Simulation summary

compound  symmetry  method  result
SrSn5Br12  C2/m, monoclinic  r2SCAN+rVV10  number of electrons in occupied 5s states per Sn atom 2.0; Sn 5s-band center vs. VBM (occupied states) -4.93 eV; number of electrons in occupied 5p states per Sn atom 1.4; number of electrons in occupied 4p states per Br atom 5.4; Br 4p-band center vs. VBM (occupied states) -2.33 eV
TiNb5C5  C2/m, monoclinic  r2SCAN  number of electrons in occupied 3d states per Ti atom 2.7; centre of gravity of the occupied Ti 3d states with respect to the Fermi energy -3.69 eV; number of electrons in occupied 4d states per Nb atom 4.0; number of electrons in occupied 2p states per C atom 3.3; centre of gravity of the occupied C 2p states with respect to the Fermi energy -4.22 eV
Pd2CuGa  P4/mmm  r2SCAN  number of electrons in occupied 4d states per Pd atom 9.3; centre of gravity of the occupied Pd 4d states with respect to the Fermi energy -3.37 eV; number of electrons in occupied 3d states per Cu atom 9.8; centre of gravity of the occupied Cu 3d states with respect to the Fermi energy -2.58 eV; number of electrons in occupied 4s states per Ga atom 1.2; centre of gravity of the occupied Ga 4s states with respect to the Fermi energy -6.94 eV
Ni9Pt2Sb  P4/mmm  r2SCAN  number of electrons in occupied 3d states per Ni atom 8.8; centre of gravity of the occupied Ni 3d states with respect to the Fermi energy -2.07 eV; number of electrons in occupied 5d states per Pt atom 9.1; centre of gravity of the occupied Pt 5d states with respect to the Fermi energy -3.91 eV; number of electrons in occupied 5s states per Sb atom 1.6; centre of gravity of the occupied Sb 5s states with respect to the Fermi energy -11.11 eV
RbSrSnSe3  Cmcm, orthorhombic  r2SCAN+rVV10  number of electrons in occupied 4p states per Rb atom 6.0; centre of gravity of the occupied Rb 4p states with respect to the Fermi energy -11.75 eV; number of electrons in occupied 5s states per Sn atom 1.5; centre of gravity of the occupied Sn 5s states with respect to the Fermi energy -7.72 eV; number of electrons in occupied 5p states per Sn atom 2.2; number of electrons in occupied 4p states per Se atom 4.9
C20H26O16Zn2  P-1, triclinic  r2SCAN+rVV10  number of electrons in occupied 3d states per Zn atom 10; Zn 3d-band center vs. VBM (occupied states) -4.51 eV; number of electrons in occupied 1s states per H atom 0.5; H 1s-band center vs. VBM (occupied states) -6.11 eV; number of electrons in occupied 2p states per C atom 2.6; C 2p-band center vs. VBM (occupied states) -5.07 eV
BaAuBi3  Pmn2_1, orthorhombic  r2SCAN+rVV10  number of electrons in occupied 5p states per Ba atom 6.0; centre of gravity of the occupied Ba 5p states with respect to the Fermi energy -14.10 eV; number of electrons in occupied 5d states per Au atom 9.7; centre of gravity of the occupied Au 5d states with respect to the Fermi energy -4.58 eV; number of electrons in occupied 6s states per Bi atom 1.9; centre of gravity of the occupied Bi 6s states with respect to the Fermi energy -10.94 eV
Sr2Pd6InGe  C2/m, monoclinic  r2SCAN  number of electrons in occupied 4d states per Pd atom 9.5; centre of gravity of the occupied Pd 4d states with respect to the Fermi energy -2.80 eV; number of electrons in occupied 5s states per In atom 1.3; centre of gravity of the occupied In 5s states with respect to the Fermi energy -6.06 eV; number of electrons in occupied 5p states per In atom 2.3; centre of gravity of the occupied In 5p states with respect to the Fermi energy -2.50 eV
Ca2Pd4AgAs3  P-4m2, tetragonal  r2SCAN  number of electrons in occupied 4d states per Pd atom 9.4; centre of gravity of the occupied Pd 4d states with respect to the Fermi energy -3.30 eV; number of electrons in occupied 4d states per Ag atom 9.9; centre of gravity of the occupied Ag 4d states with respect to the Fermi energy -4.78 eV; number of electrons in occupied 4s states per As atom 1.7; centre of gravity of the occupied As 4s states with respect to the Fermi energy -11.55 eV
Li4V2F9  P-3c1  r2SCAN+U  number of electrons in occupied 3d states per V atom 3.2; V 3d-band center vs. VBM (occupied states) -1.75 eV; number of electrons in occupied 2p states per F atom 5.7; F 2p-band center vs. VBM (occupied states) -5.41 eV
C4H8MoNO3S2  P2_1, monoclinic  r2SCAN+rVV10  number of electrons in occupied 2p states per C atom 2.6; C 2p-band center vs. VBM (occupied states) -5.77 eV; number of electrons in occupied 2p states per O atom 4.4; O 2p-band center vs. VBM (occupied states) -4.09 eV; number of electrons in occupied 3p states per S atom 4.4; S 3p-band center vs. VBM (occupied states) -1.77 eV
Mn4SnO8  C2/m, monoclinic  r2SCAN+U  number of electrons in occupied 2p states per O atom 5.1; O 2p-band center vs. VBM (occupied states) -3.07 eV
SbSe  C2/m, monoclinic  r2SCAN+rVV10  number of electrons in occupied 5s states per Sb atom 1.8; centre of gravity of the occupied Sb 5s states with respect to the Fermi energy -9.27 eV; number of electrons in occupied 5p states per Sb atom 2.8; number of electrons in occupied 4p states per Se atom 4.4; centre of gravity of the occupied Se 4p states with respect to the Fermi energy -3.48 eV
Zr2Ag3In3  Pmmm, orthorhombic  r2SCAN  number of electrons in occupied 4d states per Zr atom 3.2; centre of gravity of the occupied Zr 4d states with respect to the Fermi energy -1.56 eV; number of electrons in occupied 4d states per Ag atom 9.8; centre of gravity of the occupied Ag 4d states with respect to the Fermi energy -4.76 eV; number of electrons in occupied 5s states per In atom 1.2; centre of gravity of the occupied In 5s states with respect to the Fermi energy -5.63 eV
Fe6CoGe  R-3m  r2SCAN  number of electrons in occupied 4p states per Ge atom 3.4; centre of gravity of the occupied Ge 4p states with respect to the Fermi energy -4.65 eV
Rh5CuAl4  P4/mmm  r2SCAN  number of electrons in occupied 4d states per Rh atom 8.5; centre of gravity of the occupied Rh 4d states with respect to the Fermi energy -2.99 eV; number of electrons in occupied 3d states per Cu atom 9.7; centre of gravity of the occupied Cu 3d states with respect to the Fermi energy -2.21 eV; number of electrons in occupied 3p states per Al atom 2.0; centre of gravity of the occupied Al 3p states with respect to the Fermi energy -4.42 eV
C6H15NO4  C2  r2SCAN+rVV10  number of electrons in occupied 2p states per C atom 2.8; C 2p-band center vs. VBM (occupied states) -4.20 eV; number of electrons in occupied 1s states per H atom 0.6; H 1s-band center vs. VBM (occupied states) -4.88 eV; number of electrons in occupied 2p states per O atom 4.6; O 2p-band center vs. VBM (occupied states) -3.19 eV
CaLa2Rh4Sn3  P-4m2, tetragonal  r2SCAN  number of electrons in occupied 5s states per Sn atom 1.4; centre of gravity of the occupied Sn 5s states with respect to the Fermi energy -7.92 eV; number of electrons in occupied 5p states per Sn atom 2.8; centre of gravity of the occupied Sn 5p states with respect to the Fermi energy -2.88 eV
CaPt3Al6  P2_1/m, monoclinic  r2SCAN  number of electrons in occupied 5d states per Pt atom 9.0; centre of gravity of the occupied Pt 5d states with respect to the Fermi energy -4.35 eV; number of electrons in occupied 3p states per Al atom 2.2; centre of gravity of the occupied Al 3p states with respect to the Fermi energy -3.81 eV
Fe3Co5  P4/mmm  r2SCAN  number of electrons in occupied 3d states per Fe atom 6.7; centre of gravity of the occupied Fe 3d states with respect to the Fermi energy -3.43 eV; number of electrons in occupied 3d states per Co atom 7.7; centre of gravity of the occupied Co 3d states with respect to the Fermi energy -3.10 eV
V2CoRhGe2  Pm, monoclinic  r2SCAN  number of electrons in occupied 3d states per V atom 3.8; V 3d-band center vs. VBM (occupied states) -1.63 eV; number of electrons in occupied 3d states per Co atom 7.9; Co 3d-band center vs. VBM (occupied states) -1.99 eV; number of electrons in occupied 4d states per Rh atom 8.3; Rh 4d-band center vs. VBM (occupied states) -3.28 eV
Ba3Pt2Bi7  P2/m, monoclinic  r2SCAN+rVV10  number of electrons in occupied 5p states per Ba atom 6.0; centre of gravity of the occupied Ba 5p states with respect to the Fermi energy -14.04 eV; number of electrons in occupied 5d states per Pt atom 9.1; centre of gravity of the occupied Pt 5d states with respect to the Fermi energy -3.43 eV; number of electrons in occupied 6s states per Bi atom 1.9; centre of gravity of the occupied Bi 6s states with respect to the Fermi energy -11.06 eV
ZrCo6As4  P-6m2, hexagonal  r2SCAN  number of electrons in occupied 4p states per As atom 3.7; centre of gravity of the occupied As 4p states with respect to the Fermi energy -5.35 eV
Fe4Si  I4/m, tetragonal  r2SCAN  number of electrons in occupied 3d states per Fe atom 6.8; centre of gravity of the occupied Fe 3d states with respect to the Fermi energy -2.76 eV; number of electrons in occupied 3p states per Si atom 3.3; centre of gravity of the occupied Si 3p states with respect to the Fermi energy -4.75 eV